Simulation summary

1. Ba3CaAu [Pm-3m]: vdW-DF-cx bulk modulus 24 GPa
2. NiCo2Ti [P4/mmm]: DFT-PBEsol bulk modulus 217 GPa
3. TaNb2Ru [F-43m]: PET-OMat-S (machine-learned potential) bulk modulus 211 GPa
4. HfAg2Rb2S4 [C222]: PET-OMat-S (machine-learned potential) bulk modulus 21 GPa
5. Bi2Sb4O8Se [P-1]: DFT-PBEsol bulk modulus 22 GPa
6. CuPtMg2 [Fm-3m]: PET-MAD-S 1.6 (machine-learned potential) bulk modulus 94 GPa
7. AlCuMn [P4/nmm]: SevenNet-0 (machine-learned potential) bulk modulus 181 GPa
8. CsSr2O6I [R3]: DFT-PBEsol bulk modulus 61 GPa
9. NaLi3HfS4 [P-43m]: AM05 bulk modulus 21 GPa
10. Y2SnN [R-3m]: DFT-PBEsol bulk modulus 100 GPa
11. PtZn5V2 [C222]: DFT-PBEsol bulk modulus 129 GPa
12. Sr4SeTe3 [Cmmm]: DFT-PBEsol bulk modulus 38 GPa
13. Sr3BSbO3 [P63/mmc]: PET-OMat-S (machine-learned potential) bulk modulus 52 GPa
14. GeO2 [Pna21]: PET-OMAD-S (machine-learned potential) bulk modulus 20 GPa [expt.: GeO2 (argutite, P42/mnm): bulk modulus 258 GPa (isothermal)]
15. ordered Mo0.5W0.5Se3 [C2/m]: DFT-PBEsol bulk modulus 92 GPa
16. Sn3NO4F3 [R3]: SevenNet-0 (machine-learned potential) bulk modulus 13 GPa